DFT results

We ran transition-state theory on RPBE//r²SCAN+rVV10 on the etch step (*Ge)(*GeH)2GeH + NF2(g) → (*Ge)(*GeH)2Ge• + NHF2(g) (NF2• taking H) on Ge(110) with a monolayer of H (one on each outermost Ge atom) (simulation cell of 1.36 nm²) (remark: r2SCAN+rVV10 missed its lab check on barriers; semilocal DFT tends to lower or remove radicals' barriers) and found that its log10 of the reaction rate per free site in s⁻¹ from the gas phase at 1 Torr and 25 °C is -2.4, its log10 of the reaction rate per free site in s⁻¹ from the gas phase at 1 Torr and 250 °C is -0.2 and its log10 of the reaction rate per free site in s⁻¹ from the gas phase at 1 Torr and 600 °C is 1.1.
We ran transition-state theory on r²SCAN+rVV10 on the etch step (*Ge)(*Si)Ge(OH)2 + H2O(g) → (*Si)Ge(OH)3 + *GeH (H2O breaking the Ge-Ge back bond; once the site has reacted with 1 H2O) on Si$_{0.5}$Ge$_{0.5}$(100)-(2×1):H (one H per dimer atom) (at the Ge that loses its 2.44 Å bond, starting from O at 1.79 and 1.80 Å, Si at 2.40 Å and Ge at 2.44 Å, 1.22 nm² surface cell) (remark: this method missed its lab check on barriers; one random arrangement of the alloy) and found that its log10 of the reaction rate per free site in s⁻¹ from the gas phase at 1 Torr and 25 °C is -15.7, its log10 of the reaction rate per free site in s⁻¹ from the gas phase at 1 Torr and 250 °C is -8.0, its log10 of the reaction rate per free site in s⁻¹ from the gas phase at 1 Torr and 600 °C is -3.8, its log10 k (k in s⁻¹, reaction from the adsorbed state, 25 °C) is -12.8, its log10 k (k in s⁻¹, reaction from the adsorbed state, 250 °C) is -1.9 and its log10 k (k in s⁻¹, reaction from the adsorbed state, 600 °C) is 3.9.
We ran transition-state theory on HSE06-D3(BJ)//r²SCAN+rVV10 on the etch step (*O)SiF(CH3)2 + H2O(g) → *OH + SiF(CH3)2(OH)(g) (H2O breaking the last Si-O back bond) on hydroxylated α-cristobalite SiO$_{2}$(101) (4.9 OH/nm², single silanols) (simulation cell of 1.63 nm²) (remark: r2SCAN+rVV10 missed its lab check on barriers) and found that its log10 of the reaction rate per free site in s⁻¹ from the gas phase at 1 Torr and 25 °C is -14.8, its log10 of the reaction rate per free site in s⁻¹ from the gas phase at 1 Torr and 250 °C is -7.7, its log10 of the reaction rate per free site in s⁻¹ from the gas phase at 1 Torr and 600 °C is -3.9, its log10 k (k in s⁻¹, reaction from the adsorbed state, 25 °C) is -14.2, its log10 k (k in s⁻¹, reaction from the adsorbed state, 250 °C) is -2.9 and its log10 k (k in s⁻¹, reaction from the adsorbed state, 600 °C) is 3.0.
When the etch step (*C)2(*CH)CH + H(g) → (*C)2CH2 + *CH• (H• breaking the C-C dimer bond) on hydrogen-terminated diamond(100) (2×1), a single H on every dimer atom (surface area of 1.01 nm² per cell) is calculated with transition-state theory on r²SCAN+rVV10 (remark: this method missed its lab check on barriers; semilocal DFT tends to lower or remove radicals' barriers), the log10 of the reaction rate per free site (s⁻¹) from the gas at 1 Torr and 25 °C is -17.9, the log10 of the reaction rate per free site (s⁻¹) from the gas at 1 Torr and 250 °C is -7.9, the log10 of the reaction rate per free site (s⁻¹) from the gas at 1 Torr and 600 °C is -2.6 and the log10 of the surface reaction rate constant in s⁻¹ at 25 °C, from the adsorbed state is -13.0.
We ran transition-state theory on r²SCAN+rVV10 on the reaction O-AlMeCl* + H2O → O-AlCl(OH)* + CH4 (co-reactant's ligand exchange; following O-H* + AlMe2Cl → O-AlMeCl* + CH4; the grafted Al is bonded to two O and one OH of the surface) on monoclinic ZrO$_{2}$(001) hydroxylated to 7.5 bridging OH/nm² (in-plane supercell area of 1.07 nm²) (remark: this method missed its lab check on barriers; a higher saddle may lie on the way; the barrier may be largely the molecule's release from another site) and found that its log10 of the reaction rate per free site (s⁻¹) from the gas phase at 1 Torr and 200 °C is 1.9, its log10 of the reaction rate per free site (s⁻¹) from the gas phase at 1 Torr and 300 °C is 2.0, its log10 of the reaction rate per free site (s⁻¹) from the gas phase at 1 Torr and 400 °C is 2.0, its base-10 logarithm of the forward reaction rate constant (s⁻¹) from the adsorbed complex at 100 °C is -0.5, its base-10 logarithm of the forward reaction rate constant (s⁻¹) from the adsorbed complex at 200 °C is 2.3 and its base-10 logarithm of the forward reaction rate constant (s⁻¹) from the adsorbed complex at 300 °C is 4.1.
When the reaction N-H* + ZnMe2 → N-ZnMe* + CH4 (first ligand exchange) on (0001)-oriented beta-Si$_{3}$N$_{4}$ with surface concentrations of 6.0 NH$_{2}$/nm2 and 6.0 NH/nm2 (in-plane supercell area of 1.50 nm²) is calculated with transition-state theory on RPBE//r²SCAN+rVV10 (remark: r2SCAN+rVV10 missed its lab check on barriers), the log10 of the reaction rate per free site (s⁻¹) from the gas phase at 1 Torr and 100 °C is -20.4, the log10 of the reaction rate per free site (s⁻¹) from the gas phase at 1 Torr and 200 °C is -15.9, the log10 of the reaction rate per free site (s⁻¹) from the gas phase at 1 Torr and 300 °C is -12.9 and the log10 of the reaction rate per free site (s⁻¹) from the gas phase at 1 Torr and 400 °C is -10.8.
We ran transition-state theory on r²SCAN+rVV10 on the reaction SiCl4(g) → SiCl3* + Cl* (dissociative adsorption) at neighbouring atoms of two dimers in one row (bare Si and bare Si) on 2×1-reconstructed Si(001), otherwise H-terminated (A = 2.36 nm² per surface cell) (remark: this method missed its lab check on barriers) and found that its log10 of the reaction rate per free site in s⁻¹ from the gas at 1 Torr and 400 °C is 0.8, its log10 of the reaction rate per free site in s⁻¹ from the gas at 1 Torr and 600 °C is 1.2, its log10 of the reaction rate per free site in s⁻¹ from the gas at 1 Torr and 800 °C is 1.4, its log10 of the reaction rate per free site in s⁻¹ from the gas at 1 Torr and 1000 °C is 1.6, its log10 of the surface reaction rate constant in s⁻¹, starting from the adsorbed state, at 400 °C is 9.1 and its log10 of the surface reaction rate constant in s⁻¹, starting from the adsorbed state, at 600 °C is 9.9.
When the reaction CBr4(g) → CBr3* + Br* (dissociative adsorption; CBr3 goes to the In atom and Br to the As atom) at two bonded surface atoms (bare In and bare As) on clean (110) surface of InAs (A = 1.57 nm² per surface cell) is calculated with transition-state theory on RPBE//r²SCAN+rVV10 (remark: r2SCAN+rVV10 missed its lab check on barriers; other bonds change too; the saddle may be that of another motion), the log10 of the reaction rate per free site in s⁻¹ from the gas at 1 Torr and 400 °C is -3.7, the log10 of the reaction rate per free site in s⁻¹ from the gas at 1 Torr and 550 °C is -2.6 and the log10 of the reaction rate per free site in s⁻¹ from the gas at 1 Torr and 700 °C is -1.8.